r2SCAN+rVV10 predicts that wurtzite AlN with Mg on 16.7% of the cation sites and Si on 16.7% of the cation sites ((0001) film at 0% biaxial strain, one quasi-random Al32Mg8Si8N48 cell, uniform polarization reversal through the layered hexagonal structure) (remark: this method missed its lab check; real films switch at far lower fields) has an intrinsic coercive field from the maximum slope of the switching path, forward of 39.1 MV/cm and an intrinsic coercive field from the maximum slope of the switching path, backward of 39.3 MV/cm. PBEsol on rescaled r2SCAN geometries predicts that a suspended 1.28 nm diameter [110]-oriented nanowire of HfN (space group Fm-3m, no. 225) (36 atoms/cell, cell formula Hf18N18) (remark: another spin state competes) has a maximum magnetic moment per atomic site of 0.20 μ_B, a minimum local magnetic moment (negative if antiparallel to the largest) of -0.15 μ_B and a Σμ_i over all atoms in the 36-atom cell of 0.10 μ_B. HISS gives Al on Y's site in cubic Y2O3 (space group Ia-3) (on the Y site with 6 O neighbours at a mean 2.28 Å, net spin 1 μB at charge +1 and 0 μB at charge 0) (remark: the host also self-traps holes; such barriers missed their lab check, and real ones can be far lower) an activation barrier for capture of a hole at charge 0, Marcus model of 0.00 eV. rev-vdW-DF2 gives the band of the bend of OH bonded to three Mg (mixed with the bend of OH bonded to Hf and three Mg; the 4th highest in wavenumber of 4 such; 6 modes per cell) at the reacting site after the step O-H* + Hf(NMe2)4 → O-Hf(NMe2)3* + HNMe2 on hydroxylated MgO(111) at a bridging-OH coverage of 13.1 per nm² (0.9 nm² surface cell) (remark: such values missed their lab check in r2SCAN+rVV10; the product may have lower forms; less sure, as it couples to atoms that were held) an ω_harm (intensity-weighted mean) of 596 cm⁻¹.